{"compound": "orthorhombic copper germanide", "method": "r²SCAN", "ΔHf [eV atom⁻¹]": 0.0}
{"compound": "monoclinic indium monoselenide", "space_group": "No. 12", "method": "rev-vdW-DF2", "ΔHf [eV atom⁻¹]": -0.5, "experimental value": "InSe (rhombohedral, R3m): formation enthalpy -0.6115 eV/atom (298 K)"}